Computed values

crystal  case  theory  remark  energy of adsorption (negative = exothermic) [eV]
MoO$_2$Cl$_2$/Mo$_3$Si(110) (Si-terminated, Si precoverage 17.7 nm⁻²)  cell cross-section 1.35 nm^2  rev-vdW-DF2  this method missed its lab check on clean surfaces; the surface itself rearranges; the layer rearranges into a higher form than its reference, and a lower one may exist; an adsorbed state may be short-lived; the search may have missed a lower arrangement of the layer  -2.45